DFT results

1. O vacancy plus H close to the interface between orthorhombic-phase Hf0.5Zr0.5O2(100) and amorphous SiO2, at a depth of 1.8 Å in orthorhombic Hf0.5Zr0.5O2, measured from interface 1: HISS (remark: one site in one model; not checked against measurements) binding energy of H relative to a free H atom (positive if bound), charge state +1 before and after binding 3.76 eV, binding energy of H relative to a free H atom (positive if bound), charge state 0 before and after binding 2.87 eV, binding energy of H relative to a free H atom (positive if bound), charge state -1 before and after binding 3.42 eV, binding energy (positive if bound) relative to a free H atom (Fermi level at the CBM of orthorhombic Hf0.5Zr0.5O2) 2.84 eV
2. interfacial N dangling bond backed by two Si and one Ga, with H added, in Si3N4 on the polar faces of Al0.25Ga0.75N, 1.4 Å into amorphous Si3N4 from interface 1 (metal-polar Al0.25Ga0.75N(0001)/Si3N4): hybrid DFT (HSE06) (remark: one site in one model; the carrier is trapped on other atoms nearby; a lower structure may be missing; not checked against measurements) binding energy of H relative to a free H atom (positive if bound), charge state 0 before and after binding 4.16 eV
3. V_O + H near the interface of a-SiO2 on a-InGaZnO4, at a depth of 1.5 Å in amorphous SiO2 from interface 2: HISS (remark: one site in one model; includes a wider rearrangement of the stack; an unsure charge correction; the passivant doesn't stay bonded at the defect; not checked against measurements) dissociation energy for release of a free H atom, E_F = E_VBM of a-InGaZnO4 6.24 eV, binding energy E_b referenced to an isolated H atom, positive for a bound state, for the Fermi level at the middle of the amorphous InGaZnO4 band gap 4.47 eV, energy required to remove the H atom to a free atom, with the Fermi level at the CBM of amorphous InGaZnO4 2.69 eV
4. V_O + H near the interface of a-ZrO2 on a-Al2O3, at a depth of 0.1 Å in amorphous Al2O3 from interface 1: hybrid DFT (HSE06) (remark: one site in one model; includes a wider rearrangement of the stack; not checked against measurements) binding energy of H relative to a free H atom (positive if bound), charge state -1 before and after binding 2.51 eV, energy required to remove the H atom to a free atom, with the Fermi level at the CBM of amorphous ZrO2 2.51 eV
5. N on Si's site with added H near the interface of SiO2 on Si(001) (model 3), 7.3 Å into the Si from interface 1: HISS (remark: one site in one model; not checked against measurements) binding energy of H relative to a free H atom (positive if bound), charge state +1 before and after binding 2.37 eV
6. O_C associated with H near the interface of SiO2 on 4H-SiC(11-20), 2.5 Å from interface 1, 4H-SiC side: HISS (remark: one site in one model; includes a wider rearrangement of the stack; not checked against measurements) binding energy of H relative to a free H atom (positive if bound), charge state +2 before and after binding 3.21 eV, H binding energy E_B w.r.t. the free atom in the p-type limit (E_F at the VBM of 4H-SiC, positive means bound) 3.21 eV
7. N dangling bond + H, backed by two Si, near the interface of Si3N4 on polar GaN faces, interface 2, GaN (000-1) (N face)/amorphous Si3N4, d = 1.8 Å into the Si3N4: DFT (r2SCAN) (remark: one site in one model; a lower structure may be missing; a form with H as a separate proton is probably lower; not checked against measurements) binding energy of H relative to a free H atom (positive if bound), charge state 0 before and after binding 4.66 eV, energy released on binding a free H atom when E_F lies at the top of the GaN valence band 4.66 eV
8. V_N–H complex near the SiO2/polar GaN interface, 1.3 Å deep in GaN, interface 1, Ga-face (0001) GaN/SiO2: HISS (remark: one site in one model; the defect moves or rebonds away from this site; includes a wider rearrangement of the stack; the passivant doesn't stay bonded at the defect; not checked against measurements) binding energy of H relative to a free H atom (positive if bound), charge state -1 before and after binding 1.98 eV
9. HfO2-on-SiO2 double layer on Si(110), Si dangling bond (backed by three Si, a centre of the Pb family) with added H near the interface, interface 4 (lower Si(110) face in contact with SiO2), 0.6 Å into the Si: hybrid DFT (HSE06) (remark: one site in one model; a lower structure may be missing; this method missed its lab check) binding energy of H relative to a free H atom (positive if bound), charge state 0 before and after binding 3.43 eV, E_b vs. free H atom (E_F = E_V of Si, positive if bound) 3.43 eV, binding energy E_b with respect to a free H atom (E_F at Si mid-gap, E_b > 0 if bound) 3.43 eV, hydrogen binding energy referenced to the free atom for a Fermi level at the silicon conduction band edge (positive when bound) 3.20 eV
10. P on Ge's site with added H near the interface of pseudomorphic Si0.5Ge0.5 on Si(001), in the Si0.5Ge0.5, 3.5 Å away from interface 1: DFT (r2SCAN) (remark: one site in one model; not checked against measurements) binding energy of H relative to a free H atom (positive if bound), charge state +1 before and after binding 0.77 eV
11. V_O + H near the interface of a-HfO2 on a-Al2O3, at a depth of 0.1 Å in amorphous Al2O3 from interface 1: hybrid DFT (HSE06) (remark: one site in one model; not checked against measurements) binding energy of H relative to a free H atom (positive if bound), charge state 0 before and after binding 2.83 eV, binding energy of H relative to a free H atom (positive if bound), charge state -1 before and after binding 3.16 eV, energy required to remove the H atom to a free atom, with the Fermi level at the CBM of amorphous HfO2 3.14 eV
12. H-decorated V_O near the interface between Al2O3 and In0.5Ga0.5As(110), 0.3 Å inside the amorphous Al2O3 layer, measured from interface 1 with the upper (110) face of In0.5Ga0.5As: HISS (remark: one site in one model; includes a wider rearrangement of the stack; the carrier is trapped on other atoms nearby; the passivant doesn't stay bonded at the defect; its depth differs with its charge; not checked against measurements) binding energy of H relative to a free H atom (positive if bound), charge state +1 before and after binding 3.08 eV, energy released on binding a free H atom when E_F lies at the top of the In0.5Ga0.5As valence band 3.08 eV
13. O vacancy with added H near the amorphous HfO2/amorphous SiO2 interface (model 2), at a depth of 1.0 Å in amorphous HfO2 from interface 1: DFT (r2SCAN) (remark: one site in one model; a lower structure may be missing; the passivant doesn't stay bonded at the defect; its depth differs with its charge; not checked against measurements) binding energy of H relative to a free H atom (positive if bound), charge state +2 before and after binding 1.77 eV
14. Sn on Ga's site with added H near the interface of amorphous SiO2 on β-Ga2O3(-201), 2.6 Å into the β-Ga2O3 from interface 1: HISS (remark: one site in one model; not checked against measurements) binding energy (positive if bound) relative to a free H atom (Fermi level at the VBM of β-Ga2O3) 5.64 eV, binding energy (positive if bound) relative to a free H atom (Fermi level at mid-gap of β-Ga2O3) 2.97 eV
15. As vacancy complexed with H near the interface of coherently strained In0.5Ga0.5As on InP(001), in the In0.5Ga0.5As, 0.8 Å away from interface 1: DFT (r2SCAN) (remark: one site in one model; not checked against measurements) binding energy relative to an isolated H atom with the Fermi level at the conduction band minimum of In0.5Ga0.5As (positive = bound) 2.60 eV
16. Ge DB (O_3 back-bonds) with added H near the GeO2/Ge(111) interface, at a depth of 5.9 Å in amorphous GeO2 from interface 2: hybrid DFT (HSE06) (remark: one site in one model; its depth differs with its charge; a lower structure may be missing; not checked against measurements) E_b vs. free H atom (E_F = E_V of Ge, positive if bound) 3.19 eV, binding energy E_b with respect to a free H atom (E_F at Ge mid-gap, E_b > 0 if bound) 3.53 eV